CH3O on CO/Ir(111) at a precoverage of 7.8 CO/nm², surface cell area 1.03 nm²
functional: rev-vdW-DF2
remark: the layer rearranges into a higher form than its reference, and a lower one may exist
d(O_ads–Ir_surf), shortest: 2.16 Å
adsorbate C–H bond length: 1.10 Å
adsorbate C–O bond length: 1.44 Å